First-principles data

formula; case; method; remark; top-interface CBO shift from the stoichiometric-interface value [eV]
ferroelectric Pca2_1 Hf0.5Zr0.5O2(001) film sandwiched between W(110) electrodes under short-circuit conditions; 8 cation planes thick, ordered alloy, bcc W strained to fit the film, abrupt single-domain model, polarization counted from cubic fluorite, with 1/2 O added and 1/2 H added for each outermost cation at its top interface, polarized away from the top interface; TASK on r2SCAN+rVV10 geometries; not checked against measurements; 0.09
short-circuited metal-ferroelectric-metal capacitor of P4mm PbTiO3(001) with SrO-terminated SrRuO3(001) as the metal; 17 cation planes thick, ending in TiO2, cubic perovskite SrRuO3 strained to fit the film, abrupt single-domain model, with Zr in place of all the outermost cations at its top interface, polarized away from the top interface; LDA on r2SCAN+rVV10 geometries; "not checked against measurements; sensitive to spin; carriers spilled into the film in r2SCAN+rVV10, so barriers and fields reflect a pinned band edge, not the interface; sensitive to spin in the reference capacitor; carriers spilled into the film in r2SCAN+rVV10, so barriers and fields reflect a pinned band edge, not the interface in the reference capacitor"; -0.39
ferroelectric Pca2_1 Hf0.5Zr0.5O2(111) film sandwiched between Ru(0001) electrodes under short-circuit conditions; 6 cation planes thick, ordered alloy, hcp Ru strained to fit the film, abrupt single-domain model, polarization counted from cubic fluorite, with W in place of all the outermost cations and 1 O added for each outermost cation at its top interface, polarized away from the top interface; LDA on r2SCAN+rVV10 geometries; "not checked against measurements; the film became distorted at an interface"; -0.03
a shorted capacitor of wurtzite Al0.67Sc0.33N (0001) between Ti-ended TiN(111) electrodes; 8 cation planes thick, ordered alloy with zigzag chains of the rarer cation, rock-salt TiN strained to fit the film, abrupt single-domain model, with 1/3 N removed for each outermost cation at its top interface, polarized toward the top interface; RPBE on r2SCAN+rVV10 geometries; "not checked against measurements; the electrode is strained by up to 5.6%"; -1.11
a shorted capacitor of wurtzite Al0.67Sc0.33N (0001) between Al(111) electrodes; 8 cation planes thick, ordered alloy with zigzag chains of the rarer cation, fcc Al strained to fit the film, abrupt single-domain model, with 1 N added for each outermost cation at its top interface, polarized toward the top interface; TASK on r2SCAN+rVV10 geometries; "not checked against measurements; an electrode reconstructed; a band edge is near the Fermi level in r2SCAN+rVV10, so carriers may spill into the film; an electrode reconstructed in the reference capacitor"; -1.17
a shorted capacitor of tetragonal (P4mm) PbTiO3 (001) between Pt(001) electrodes; 17 cation planes thick, ending in PbO, fcc Pt strained to fit the film, abrupt single-domain model, with La in place of all the outermost cations at its top interface, polarized away from the top interface; TASK on r2SCAN+rVV10 geometries; "not checked against measurements; a band edge is near the Fermi level in r2SCAN+rVV10, so carriers may spill into the film"; 0.51
ferroelectric Pca2_1 Hf0.5Zr0.5O2(001) film sandwiched between Mo(110) electrodes under short-circuit conditions; 8 cation planes thick, ordered alloy, bcc Mo strained to fit the film, abrupt single-domain model, polarization counted from cubic fluorite, with 1/2 O removed and 1/2 F added for each outermost cation at its top interface, polarized away from the top interface; PBEsol on r2SCAN+rVV10 geometries; not checked against measurements; -0.07
a shorted capacitor of tetragonal (P4mm) BaTiO3 (001) between SrO-ended SrRuO3(001) electrodes; 17 cation planes thick, ending in TiO2, cubic perovskite SrRuO3 strained to fit the film, abrupt single-domain model, with Hf in place of all the outermost cations at its top interface, polarized toward the top interface; LDA on r2SCAN+rVV10 geometries; "not checked against measurements; a band edge may be pinned at the Fermi level"; -0.05
polar Pca2_1 Hf0.5Zr0.5O2(001) slab between the Ti faces of two TiN(111) electrodes shorted together; 8 cation planes thick, ordered alloy, rock-salt TiN strained to fit the film, abrupt single-domain model, polarization counted from cubic fluorite, with 1/2 F added for each outermost cation at its top interface, polarized toward the top interface; LDA on r2SCAN+rVV10 geometries; "not checked against measurements; sensitive to spin; the reference film became distorted at an interface"; 0.18
wurtzite Al0.67Sc0.33N(0001) capacitor with short-circuited Pt(111) electrodes; 8 cation planes thick, ordered alloy with zigzag chains of the rarer cation, fcc Pt strained to fit the film, abrupt single-domain model, with 2/3 N added for each outermost cation at its top interface, polarized toward the top interface; RPBE on r2SCAN+rVV10 geometries; not checked against measurements; -0.01